Relaxed structures from a DFT study of interstitial O near the interface of Al2O3 on GaN(0001)

They can include metastable forms and reference structures, such as a clean host or a free molecule. Learned potentials proposed many of the starting structures, and made any amorphous part.

A periodic cell (Al52Ga75H4N75O80), relaxed in r2SCAN:
286
Lattice="11.4785 0 0 -0.4415 11.47 0 -0.3313 -0.3754 23.6772" pbc="T T T"
N 5.629 3.265 0.004
N 8.784 2.466 0.142
N 2.57 4.023 0.09
N 10.995 4.798 0.115
N 7.917 5.509 0.07
N 0.802 10.099 0.06
N 6.564 0.197 0.242
N 0.366 1.703 0.199
N 4.792 6.29 0.206
N 7.003 8.569 0.169
N 3.94 9.406 0.182
N 1.72 7.083 0.264
N 10.075 7.847 0.323
N 9.171 10.907 0.295
Ga 5.184 1.501 0.684
Ga 2.18 2.217 0.717
Ga 7.402 3.755 0.701
Ga 2.562 10.652 0.734
Ga 10.517 3.03 0.778
Ga 4.347 4.497 0.777
Ga 1.258 5.265 0.799
Ga 9.627 6.014 0.821
Ga 6.603 6.767 0.793
Ga 3.516 7.609 0.817
Ga 0.374 8.373 0.849
Ga 5.7 9.847 0.828
Ga 10.986 11.353 0.804
Ga 8.323 0.747 0.873
Ga 8.715 9.099 0.906
N 5.204 1.46 2.674
N 2.13 2.221 2.685
N 10.525 2.99 2.732
N 7.418 3.743 2.694
N 4.329 4.506 2.733
N 1.251 5.279 2.745
N 2.559 10.643 2.708
N 8.304 0.708 2.797
N 9.639 6.026 2.77
N 6.558 6.802 2.752
N 3.461 7.585 2.759
N 0.376 8.345 2.784
N 8.743 9.107 2.827
N 5.67 9.873 2.768
N 10.968 11.392 2.751
Ga 3.45 0.953 3.346
Ga 5.66 3.23 3.346
Ga 6.522 0.2 3.377
Ga 0.371 1.713 3.366
Ga 8.749 2.5 3.383
Ga 2.567 3.994 3.369
Ga 10.968 4.764 3.397
Ga 7.865 5.513 3.376
Ga 4.784 6.294 3.364
Ga 1.697 7.059 3.394
Ga 10.08 7.816 3.397
Ga 6.973 8.586 3.416
Ga 3.888 9.378 3.371
Ga 0.815 10.129 3.402
Ga 9.196 10.9 3.41
N 6.521 0.193 5.328
N 3.434 0.95 5.307
N 0.354 1.704 5.325
N 8.746 2.48 5.341
N 5.652 3.234 5.306
N 2.548 3.995 5.328
N 10.953 4.758 5.349
N 7.858 5.525 5.328
N 4.767 6.301 5.319
N 1.675 7.05 5.341
N 10.07 7.814 5.346
N 3.878 9.368 5.325
N 0.795 10.116 5.349
N 6.97 8.599 5.359
N 9.186 10.891 5.358
Ga 4.323 4.51 5.931
Ga -0.083 -0.076 5.987
Ga 8.288 0.692 5.971
Ga 5.193 1.459 5.959
Ga 2.111 2.212 5.975
Ga 10.515 2.975 5.984
Ga 7.411 3.747 5.965
Ga 1.232 5.272 5.992
Ga 9.621 6.032 5.974
Ga 6.537 6.804 5.957
Ga 3.439 7.579 5.952
Ga 0.353 8.325 5.98
Ga 8.751 9.096 5.974
Ga 5.64 9.883 5.972
Ga 2.558 10.641 5.969
N -0.086 -0.095 7.941
N 8.274 0.675 7.928
N 5.172 1.461 7.909
N 2.091 2.207 7.939
N 10.509 2.961 7.946
N 7.403 3.745 7.918
N 4.31 4.517 7.875
N 9.606 6.024 7.924
N 6.535 6.817 7.903
N 3.42 7.582 7.901
N 0.344 8.31 7.929
N 8.758 9.085 7.921
N 5.63 9.894 7.925
N 2.546 10.64 7.917
N 1.211 5.27 7.96
Ga 8.728 2.458 8.546
Ga 5.623 3.242 8.523
Ga 2.563 3.993 8.537
Ga 4.757 6.308 8.487
Ga 6.973 8.619 8.519
Ga 3.862 9.363 8.545
Ga 6.495 0.216 8.588
Ga 3.421 0.942 8.58
Ga 0.335 1.673 8.608
Ga 10.903 4.756 8.591
Ga 7.842 5.534 8.561
Ga 1.672 7.063 8.585
Ga 10.065 7.792 8.588
Ga 0.799 10.082 8.566
Ga 9.174 10.873 8.556
N 4.755 6.327 10.405
N 3.383 0.942 10.548
N 8.715 2.454 10.483
N 5.603 3.261 10.46
N 2.58 3.991 10.489
N 7.808 5.535 10.524
N 10.061 7.757 10.541
N 6.969 8.66 10.451
N 3.848 9.368 10.494
N 0.823 10.019 10.508
N 9.169 10.866 10.496
N 6.443 0.269 10.561
N 0.31 1.623 10.601
N 10.867 4.744 10.57
N 1.68 7.038 10.565
Ga 7.375 3.727 11.049
Ga 1.212 5.229 11.03
Ga 6.485 6.859 11.048
Ga 10.453 2.926 11.142
Ga 4.345 4.577 11.079
Ga 3.467 7.577 11.117
Ga 8.75 9.09 11.104
Ga 5.624 9.914 11.073
Ga 8.265 0.669 11.175
Ga 5.088 1.563 11.227
Ga 2.078 2.232 11.157
Ga 2.538 10.619 11.156
Ga -0.544 11.233 11.174
Ga 9.53 6.023 11.293
Ga 0.323 8.259 11.262
H 8.351 0.598 12.707
O 6.521 7.316 12.822
O 7.269 3.363 12.874
O 4.743 4.83 12.909
O 1.135 5.018 12.864
O 3.817 7.466 12.927
O 8.987 8.866 12.925
O 5.333 9.927 12.895
O -0.312 10.392 12.857
O 4.589 2.119 13.023
O 1.814 2.499 12.972
O 10.352 3.004 13.066
O 0.183 7.775 13.134
O 2.556 10.851 13.101
O 9.001 6.078 13.158
Al 8.058 7.582 13.654
Al 5.595 3.425 13.771
Al 0.487 3.555 13.79
Al 5.27 8.286 13.823
Al 8.69 2.896 13.879
Al 3.944 6.024 14.003
Al 0.815 6.356 13.96
Al 4.17 10.761 13.954
Al 0.967 10.912 13.997
Al 10.494 9.05 14.071
Al 2.997 2.465 14.307
O 0.314 0.709 14.607
O 8.565 1.315 14.736
O -0.302 5.2 14.832
O 2.356 6.28 14.857
O 6.951 8.559 14.855
O 5.368 0.492 14.986
O 4.08 3.776 15.029
Al 9.344 5.709 14.953
O 4.231 9.339 14.988
O 5.079 6.812 15.072
O 9.731 7.587 15.113
Al 10.104 0.478 15.187
O 6.604 2.975 15.224
O 8.968 3.976 15.196
O 0.63 9.621 15.157
O 9.387 10.22 15.155
O 1.303 3.082 15.329
O 2.887 1.03 15.379
Al 6.914 1.143 15.563
O 7.526 5.906 15.632
Al 7.936 9.612 15.944
Al 1.008 1.421 16.114
Al 6.506 7.282 16.141
Al 7.466 4.178 16.309
O 7.142 11.054 16.509
Al 4.373 0.924 16.553
O 10.583 1.399 16.596
Al -0.15 4.938 16.619
Al 2.29 6.648 16.605
Al 4.014 9.147 16.684
Al 4.273 4.066 16.778
O 2.425 8.398 16.905
O 9.723 5.788 16.958
Al 9.753 7.608 17.019
Al 0.953 9.716 16.956
O 0.691 6.339 17.083
O 8.042 8.23 17.054
O 6.079 1.439 17.185
O 1.357 0.081 17.29
O 5.318 8.056 17.343
O 3.761 2.477 17.444
O 5.932 4.528 17.381
O 3.269 5.409 17.448
O 3.885 10.77 17.413
O 10.855 8.966 17.478
O -0.124 3.545 17.655
Al 9.818 2.43 17.782
O 8.563 3.72 17.762
Al 7.115 0.381 18.053
O 8.623 1.159 18.559
Al 9.119 5.28 18.668
O 1.81 9.937 18.886
O 9.763 7.238 18.984
Al 5.131 7.666 19.066
Al 1.406 0.034 19.205
Al 3.581 2.47 19.232
Al 6.005 4.664 19.192
Al 10.224 9.184 19.163
O 5.8 10.839 19.215
O 2.305 3.772 19.343
O 8.586 10.063 19.341
Al 3.755 10.598 19.275
O 0.686 1.781 19.399
Al 0.486 3.587 19.397
Al 3.005 5.424 19.383
O -0.688 10.874 19.414
O 3.205 0.75 19.513
O 10.691 1.937 19.474
O 4.755 5.993 19.459
O 1.692 6.627 19.544
O 3.789 8.7 19.494
Al 9.752 0.295 19.622
O 10.697 4.935 19.58
O 7.624 5.203 19.71
O 5.064 3.272 19.772
Al -0.17 6.664 19.842
Al 1.959 8.404 19.764
Al 6.985 9.755 19.89
O 6.535 8.105 19.954
O 0.122 8.472 20.137
O 3.846 10.662 21.236
O 1.511 -0.232 21.261
O 0.612 3.697 21.305
O 3.126 5.176 21.335
O 9.281 0.606 21.364
O 6.777 2.035 21.427
O 3.463 2.336 21.486
O 9.005 3.833 21.596
O 5.888 4.805 21.616
O 10.807 6.346 21.598
O 2.035 8.624 21.564
Al 3.09 0.496 21.689
Al 5.351 2.974 21.654
Al 7.668 5.145 21.683
O 8.051 6.934 21.746
O 9.992 9.266 21.749
O 7.185 9.804 21.661
O 4.869 7.671 21.789
Al 0.474 9.615 21.776
Al 8.392 2.119 21.939
Al 2.297 3.698 21.887
Al 10.646 4.548 21.89
Al 6.66 8.084 21.901
Al 4.548 5.926 22.025
Al 3.676 9.035 21.989
Al 9.653 7.54 22.177
Al 8.739 10.479 22.156
H 6.285 -0.194 22.899
H 0.038 1.286 22.854
H 1.382 6.756 22.921
N 3.117 0.553 23.659

A periodic cell (Al52Ga75H4N75O80), relaxed in HSE06:
286
Lattice="11.4785 0 0 -0.4415 11.47 0 -0.3313 -0.3754 23.6772" pbc="T T T"
N 7.872 5.507 0.049
N 0.786 10.071 0.041
N 8.766 2.463 0.099
N 2.526 3.997 0.076
N 6.531 0.167 0.249
N 0.338 1.685 0.2
N 10.96 4.798 0.157
N 4.743 6.245 0.175
N 6.958 8.548 0.156
N 3.9 9.363 0.187
N 5.543 3.192 0.258
N 1.685 7.056 0.265
N 10.041 7.833 0.305
N 9.15 10.892 0.28
Ga 2.158 2.191 0.703
Ga 7.42 3.753 0.688
Ga 2.529 10.622 0.727
Ga 8.3 0.733 0.842
Ga 5.111 1.37 0.776
Ga 10.496 3.011 0.788
Ga 4.239 4.516 0.846
Ga 1.231 5.239 0.815
Ga 9.578 6.014 0.824
Ga 6.552 6.744 0.774
Ga 3.481 7.577 0.819
Ga 0.341 8.35 0.845
Ga 5.664 9.812 0.83
Ga 10.964 11.33 0.795
Ga 8.678 9.088 0.885
N 5.168 1.411 2.73
N 2.108 2.199 2.682
N 10.497 2.97 2.732
N 7.383 3.719 2.673
N 6.521 6.779 2.737
N 2.531 10.619 2.703
N 10.949 11.37 2.739
N 8.28 0.69 2.773
N 4.286 4.497 2.779
N 1.225 5.258 2.757
N 9.604 6.011 2.769
N 3.433 7.56 2.759
N 0.348 8.322 2.778
N 8.717 9.088 2.808
N 5.643 9.846 2.767
Ga 6.512 0.166 3.391
Ga 3.406 0.921 3.374
Ga 0.348 1.69 3.365
Ga 8.721 2.477 3.377
Ga 5.627 3.205 3.352
Ga 2.527 3.966 3.397
Ga 10.936 4.748 3.398
Ga 7.83 5.494 3.369
Ga 4.756 6.283 3.387
Ga 1.67 7.039 3.403
Ga 10.051 7.801 3.398
Ga 6.952 8.56 3.408
Ga 3.86 9.356 3.373
Ga 0.789 10.106 3.403
Ga 9.175 10.881 3.397
N 6.517 0.17 5.331
N 3.41 0.926 5.323
N 0.34 1.684 5.321
N 8.733 2.463 5.328
N 5.637 3.215 5.305
N 2.528 3.972 5.344
N 10.937 4.741 5.348
N 7.84 5.506 5.316
N 4.753 6.287 5.331
N 1.659 7.034 5.349
N 10.056 7.8 5.344
N 6.962 8.578 5.349
N 3.858 9.35 5.324
N 0.777 10.098 5.346
N 9.18 10.875 5.343
Ga 4.307 4.492 5.937
Ga 11.385 -0.093 5.996
Ga 8.288 0.673 5.967
Ga 5.178 1.436 5.955
Ga 2.091 2.19 5.993
Ga 10.503 2.954 5.984
Ga 7.4 3.728 5.96
Ga 1.216 5.254 6.002
Ga 9.603 6.016 5.969
Ga 6.527 6.787 5.96
Ga 3.425 7.562 5.963
Ga 0.338 8.314 5.99
Ga 8.74 9.086 5.975
Ga 5.628 9.857 5.963
Ga 2.535 10.617 5.984
N 8.293 0.662 7.912
N 5.168 1.441 7.897
N 2.088 2.191 7.946
N 10.514 2.942 7.941
N 7.408 3.73 7.904
N 4.306 4.501 7.877
N 9.601 6.012 7.915
N 6.536 6.804 7.899
N 3.421 7.565 7.909
N 0.342 8.305 7.941
N 8.76 9.084 7.921
N 5.626 9.87 7.904
N 2.526 10.619 7.927
N -0.078 -0.103 7.95
N 1.211 5.251 7.967
Ga 6.51 0.193 8.544
Ga 8.733 2.444 8.541
Ga 5.628 3.225 8.507
Ga 4.764 6.288 8.494
Ga 6.974 8.608 8.513
Ga 3.858 9.357 8.541
Ga 3.415 0.922 8.588
Ga 0.342 1.66 8.639
Ga 2.565 3.968 8.552
Ga 10.897 4.738 8.58
Ga 7.838 5.518 8.559
Ga 1.67 7.048 8.578
Ga 10.06 7.78 8.581
Ga 0.784 10.075 8.618
Ga 9.191 10.872 8.578
N 5.624 3.247 10.43
N 4.779 6.305 10.417
N 6.986 8.661 10.44
N 6.493 0.239 10.481
N 3.393 0.92 10.538
N 8.736 2.449 10.473
N 2.594 3.965 10.511
N 10.868 4.735 10.548
N 7.808 5.525 10.515
N 10.065 7.746 10.53
N 3.849 9.372 10.475
N 9.216 10.88 10.522
N 0.341 1.63 10.634
N 1.693 7.019 10.556
N 0.798 10.011 10.579
Ga 7.385 3.711 11.048
Ga 1.215 5.206 10.999
Ga 5.63 9.92 11.048
Ga 5.154 1.502 11.147
Ga 10.467 2.923 11.147
Ga 4.37 4.543 11.079
Ga 6.511 6.866 11.064
Ga 3.486 7.582 11.07
Ga 8.771 9.103 11.083
Ga 8.278 0.666 11.165
Ga 2.119 2.205 11.219
Ga 0.334 8.227 11.248
Ga 2.534 10.608 11.212
Ga 9.53 6.015 11.263
Ga -0.514 11.263 11.302
H 8.311 0.629 12.704
O 1.073 5.014 12.824
O 6.587 7.394 12.823
O 4.84 1.852 12.928
O 7.302 3.358 12.862
O 4.735 4.733 12.941
O 3.897 7.515 12.862
O 9.078 8.962 12.907
O 5.338 10.023 12.858
O 1.831 2.452 13.063
O 10.38 2.993 13.079
O 9.032 6.137 13.115
O 0.224 7.84 13.147
O -0.25 10.708 13.096
O 2.55 10.845 13.091
Al 5.581 3.247 13.748
Al 8.145 7.677 13.654
Al 0.488 3.587 13.792
Al 5.298 8.409 13.783
Al 8.699 2.89 13.884
Al 4.046 6.086 13.89
Al 0.836 6.368 13.922
Al 4.171 10.939 13.921
Al 10.568 9.198 14.063
Al 1.128 11.118 14.319
Al 2.786 2.367 14.576
O 2.441 6.177 14.712
O 8.653 1.321 14.752
O -0.292 5.23 14.813
O 6.965 8.637 14.83
Al 9.34 5.741 14.888
O 4.255 9.439 14.929
O 5.515 0.481 15.039
O 4.122 3.473 15.03
O 5.082 6.885 15.038
O 9.638 7.629 15.074
O 3.018 0.718 15.242
O 0.416 0.767 15.198
O 6.678 2.962 15.197
O 8.972 4.028 15.158
O 0.695 9.59 15.211
O 9.433 10.244 15.205
Al 10.14 0.494 15.374
O 1.319 3.14 15.379
Al 7.016 1.171 15.595
O 7.532 5.957 15.626
Al 7.947 9.654 15.924
Al 6.501 7.332 16.094
Al 7.462 4.229 16.245
Al 4.485 0.841 16.539
Al 2.449 6.482 16.456
Al -0.159 5.077 16.618
Al 4.082 9.153 16.61
O 7.246 11.101 16.555
Al 0.588 1.971 16.659
Al 4.307 3.889 16.757
O 0.763 6.519 16.831
O 2.613 8.201 16.785
O 10.312 1.424 16.851
O 9.732 5.846 16.93
Al 0.97 9.015 16.854
Al 9.601 7.624 16.983
O 7.958 8.283 17.056
O 6.144 1.457 17.21
O 5.907 4.533 17.281
O 5.338 8.067 17.328
O 3.76 2.326 17.377
O 3.254 5.224 17.363
O 10.754 8.893 17.4
O 4.015 10.718 17.432
O -0.097 3.553 17.489
O 8.486 3.838 17.745
Al 9.564 2.489 18.013
Al 7.145 0.382 18.075
O 1.458 1.409 18.181
O 1.527 9.788 18.425
Al 9.06 5.388 18.646
O 8.507 1.188 18.739
Al 3.028 2.243 19.048
O 9.684 7.258 18.974
Al 5.066 7.71 19.04
Al 5.905 4.745 19.057
Al 10.256 9.298 19.079
Al 1.525 -0.095 19.185
O 2.046 3.793 19.192
O -0.648 11.018 19.237
Al 2.913 5.342 19.329
Al 4.098 10.618 19.325
O 5.909 10.813 19.257
Al 0.269 3.534 19.397
O 10.685 5.016 19.399
O 4.646 6.046 19.364
O 1.654 6.664 19.427
O 3.732 8.807 19.428
O 8.68 10.122 19.391
O 3.364 0.458 19.491
O 10.535 2.24 19.52
O 4.852 3.364 19.598
O 7.537 5.261 19.646
Al 1.927 8.445 19.648
Al 9.876 0.516 19.658
Al -0.216 6.693 19.8
Al 7.106 9.711 19.886
O 6.469 8.128 19.952
O 0.091 8.514 20.08
O 2.751 2.135 21.05
O 1.104 11.071 21.096
O 6.959 2.184 21.207
Al 5.538 3.086 21.182
O 0.519 3.754 21.295
O 3.076 5.099 21.253
O 3.95 10.62 21.329
O 9.398 0.636 21.418
O 5.893 4.861 21.522
O 2.028 8.586 21.479
Al 3.077 0.444 21.596
O 9.017 3.94 21.594
Al 7.656 5.188 21.613
O 10.778 6.365 21.555
O 8.024 6.959 21.723
O 7.235 9.775 21.655
Al 2.223 3.621 21.836
O 4.817 7.626 21.763
O 10.025 9.262 21.767
Al 0.461 9.533 21.76
Al 8.504 2.183 21.884
Al 6.61 8.08 21.89
Al 10.633 4.598 21.965
Al 4.479 5.866 21.982
Al 3.646 8.997 21.998
Al 8.774 10.485 22.132
Al 9.623 7.551 22.158
O 4.624 2.708 22.606
H 6.193 -0.231 22.906
H -0.012 1.288 22.858
H 1.352 6.713 22.924
N 3.077 0.517 23.63

A periodic cell (Al52Ga75H4N75O80, charge -2), relaxed in HSE06:
286
Lattice="11.4785 0 0 -0.4415 11.47 0 -0.3313 -0.3754 23.6772" pbc="T T T"
N 3.444 0.855 0.012
N 2.546 3.93 0.042
N 8.768 2.462 0.143
N 5.665 3.237 0.11
N 7.876 5.506 0.074
N 4.732 6.241 0.146
N 0.801 10.049 0.079
N 0.349 1.666 0.215
N 10.95 4.794 0.187
N 6.954 8.551 0.152
N 3.909 9.342 0.197
N 6.551 0.164 0.25
N 1.685 7.03 0.256
N 10.041 7.828 0.293
N 9.157 10.886 0.292
Ga 5.173 1.489 0.676
Ga 2.186 2.157 0.71
Ga 7.386 3.747 0.715
Ga 4.321 4.429 0.72
Ga 6.539 6.736 0.749
Ga 2.556 10.61 0.746
Ga 10.499 3.001 0.786
Ga 1.269 5.188 0.763
Ga 9.573 6.012 0.831
Ga 3.485 7.549 0.805
Ga 0.343 8.322 0.84
Ga 5.666 9.824 0.824
Ga 10.975 11.314 0.801
Ga 8.308 0.735 0.854
Ga 8.678 9.08 0.876
N 5.196 1.426 2.695
N 2.123 2.184 2.695
N 10.52 2.961 2.743
N 7.426 3.729 2.725
N 4.309 4.484 2.721
N 1.246 5.245 2.734
N 6.531 6.78 2.731
N 2.548 10.606 2.725
N 8.298 0.688 2.79
N 9.621 6.016 2.783
N 3.443 7.551 2.755
N 0.359 8.312 2.781
N 8.727 9.084 2.809
N 5.654 9.848 2.77
N 10.961 11.361 2.752
Ga 3.446 0.921 3.346
Ga 5.65 3.21 3.316
Ga 4.766 6.259 3.35
Ga 6.516 0.178 3.371
Ga 0.368 1.684 3.364
Ga 8.744 2.479 3.385
Ga 2.561 3.963 3.358
Ga 10.96 4.745 3.38
Ga 7.846 5.502 3.37
Ga 1.683 7.022 3.384
Ga 10.064 7.801 3.396
Ga 6.959 8.558 3.398
Ga 3.876 9.343 3.368
Ga 0.805 10.097 3.4
Ga 9.185 10.876 3.396
N 6.529 0.174 5.327
N 3.432 0.927 5.314
N 0.356 1.683 5.328
N 8.752 2.462 5.344
N 5.651 3.219 5.297
N 2.546 3.975 5.327
N 10.953 4.744 5.344
N 7.855 5.517 5.327
N 4.766 6.285 5.314
N 1.671 7.032 5.341
N 10.069 7.804 5.349
N 6.973 8.581 5.348
N 3.874 9.347 5.327
N 0.791 10.097 5.351
N 9.192 10.873 5.351
Ga 5.195 1.444 5.944
Ga 7.412 3.734 5.948
Ga 4.322 4.492 5.92
Ga 3.439 7.558 5.949
Ga -0.08 -0.093 5.993
Ga 8.297 0.674 5.964
Ga 2.113 2.193 5.975
Ga 10.521 2.958 5.981
Ga 1.234 5.252 5.988
Ga 9.62 6.018 5.966
Ga 6.534 6.791 5.952
Ga 0.354 8.312 5.985
Ga 8.75 9.085 5.975
Ga 5.641 9.863 5.956
Ga 2.553 10.621 5.972
N 8.3 0.666 7.918
N 5.182 1.449 7.895
N 2.102 2.198 7.938
N 10.528 2.95 7.944
N 7.421 3.74 7.901
N 4.317 4.511 7.868
N 9.615 6.019 7.918
N 6.546 6.813 7.897
N 3.431 7.571 7.902
N 0.353 8.309 7.939
N 8.77 9.087 7.926
N 5.637 9.879 7.904
N 2.539 10.626 7.922
N -0.068 -0.098 7.951
N 1.223 5.258 7.962
Ga 8.744 2.453 8.536
Ga 5.639 3.236 8.498
Ga 2.577 3.977 8.544
Ga 4.774 6.297 8.489
Ga 6.981 8.616 8.517
Ga 3.87 9.362 8.537
Ga 6.517 0.2 8.553
Ga 3.429 0.931 8.581
Ga 0.356 1.667 8.633
Ga 10.911 4.747 8.583
Ga 7.85 5.529 8.558
Ga 1.681 7.054 8.577
Ga 10.073 7.786 8.588
Ga 0.797 10.079 8.61
Ga 9.2 10.876 8.578
N 5.634 3.264 10.419
N 4.788 6.323 10.41
N 6.989 8.675 10.445
N 6.493 0.252 10.498
N 3.403 0.932 10.533
N 8.746 2.46 10.47
N 2.604 3.981 10.502
N 7.82 5.54 10.518
N 10.076 7.757 10.539
N 3.857 9.381 10.474
N 9.22 10.886 10.521
N 0.35 1.638 10.627
N 10.879 4.749 10.553
N 1.7 7.034 10.559
N 0.809 10.019 10.568
Ga 7.394 3.724 11.044
Ga 1.228 5.22 11.009
Ga 4.38 4.561 11.078
Ga 6.517 6.877 11.076
Ga 3.495 7.592 11.08
Ga 8.775 9.108 11.096
Ga 5.632 9.93 11.07
Ga 8.287 0.678 11.165
Ga 5.155 1.529 11.159
Ga 2.129 2.22 11.214
Ga 10.478 2.934 11.15
Ga 2.543 10.619 11.205
Ga 9.538 6.027 11.287
Ga 0.343 8.244 11.264
Ga -0.507 11.268 11.291
H 8.331 0.642 12.704
O 1.099 5.042 12.833
O 6.599 7.411 12.829
O 4.81 1.952 12.917
O 7.308 3.379 12.857
O 4.751 4.792 12.92
O 3.895 7.524 12.871
O 9.074 8.961 12.914
O 5.32 10.018 12.88
O 1.845 2.48 13.042
O 10.383 3.022 13.069
O 9.048 6.149 13.135
O -0.245 10.688 13.067
O 2.545 10.848 13.078
O 0.234 7.867 13.168
Al 8.151 7.677 13.686
Al 5.59 3.314 13.753
Al 0.498 3.608 13.806
Al 5.302 8.4 13.811
Al 8.704 2.914 13.885
Al 4.02 6.097 13.92
Al 0.824 6.383 13.947
Al 4.138 10.908 13.956
Al 10.56 9.205 14.084
Al 1.102 11.19 14.289
Al 2.827 2.425 14.553
O 2.418 6.256 14.744
O 8.638 1.345 14.753
O -0.288 5.229 14.812
Al 9.349 5.758 14.942
O 6.966 8.639 14.853
O 5.494 0.5 15.016
O 4.135 3.586 15.001
O 5.092 6.895 15.03
O 4.239 9.428 14.967
O 0.334 0.869 15.05
O 9.656 7.653 15.101
O 3.005 0.751 15.191
O 6.666 2.984 15.203
O 8.962 4.039 15.156
O 9.418 10.241 15.189
O 0.679 9.719 15.263
Al 10.1 0.487 15.372
O 1.37 3.168 15.355
Al 6.999 1.182 15.593
O 7.517 5.964 15.613
Al 7.959 9.641 15.956
Al 6.496 7.33 16.121
Al 7.469 4.237 16.279
Al 4.475 0.872 16.536
Al 2.392 6.539 16.505
O 7.241 11.102 16.545
Al 0.571 1.935 16.583
Al -0.185 5.008 16.641
Al 4.342 3.98 16.748
Al 4.044 9.168 16.659
O 2.518 8.281 16.831
O 10.324 1.217 16.927
O 9.712 5.823 16.895
O 0.744 6.41 16.923
Al 0.972 9.266 16.944
Al 9.627 7.605 17.093
O 7.965 8.271 17.082
O 6.137 1.45 17.196
O 3.789 2.393 17.295
O -0.259 3.416 17.305
O 5.943 4.541 17.34
O 3.36 5.357 17.327
O 5.309 8.065 17.335
O 3.972 10.758 17.439
O 10.764 8.941 17.465
O 8.495 3.808 17.744
O 1.548 1.307 17.936
Al 9.659 2.498 17.96
Al 7.156 0.402 18.075
O 1.498 9.94 18.548
O 8.488 1.231 18.747
Al 9.097 5.306 18.69
Al 2.931 2.296 18.894
O 2.015 3.917 18.954
O 9.697 7.132 18.953
Al 5.057 7.702 19.059
Al 10.369 9.459 19.136
Al 5.896 4.653 19.162
O 5.926 10.796 19.227
Al 2.925 5.364 19.331
Al 4.097 10.66 19.345
Al 1.53 0.193 19.415
O 10.774 4.918 19.361
O 4.664 6.04 19.436
O 1.693 6.709 19.447
O 3.729 8.833 19.399
O 8.72 10.137 19.367
O 10.505 2.269 19.531
O -0.615 11.141 19.451
O 3.454 0.585 19.593
Al 9.837 0.592 19.697
O 4.815 3.334 19.656
Al 0.416 3.359 19.658
O 7.548 5.186 19.705
Al 1.918 8.499 19.658
Al -0.186 6.63 19.769
O 6.481 8.128 19.936
Al 7.14 9.704 19.858
O 0.081 8.504 20.096
O 1.653 2.037 20.354
O 3.069 4.976 21.226
O 1.237 11.044 21.233
O 6.795 2.119 21.35
O 4.019 10.581 21.335
O 9.318 0.653 21.442
Al 5.295 2.954 21.423
O 0.546 3.894 21.418
O 10.726 6.353 21.524
O 2.041 8.554 21.498
Al 3.225 0.466 21.637
O 8.977 3.899 21.631
O 5.83 4.776 21.575
Al 7.601 5.138 21.639
O 7.262 9.754 21.633
O 3.705 2.216 21.746
Al 2.258 3.375 21.736
O 7.995 6.931 21.733
O 4.814 7.61 21.744
O 10.035 9.273 21.786
Al 0.501 9.529 21.805
Al 8.383 2.17 21.93
Al 4.44 5.837 21.934
Al 6.605 8.072 21.874
Al 10.584 4.61 21.998
Al 3.655 8.979 22.007
Al 9.6 7.549 22.134
Al 8.775 10.491 22.141
H 6.246 -0.24 22.907
H 0.009 1.272 22.872
H 1.359 6.69 22.915
